DFT results

Calculations on the gas-phase oxidative addition IrCp(CO) + CH4 → IrH(CH3)Cp(CO) with PW6B95-D3(BJ)//ωB97X-D3(BJ) (remark: the same calculation in ωB97M-V missed its lab check on activation energies; strong spin-orbit coupling is left out) yield an activation enthalpy at 298 K (from separated reactants, triplet path) of 144.0 kJ/mol.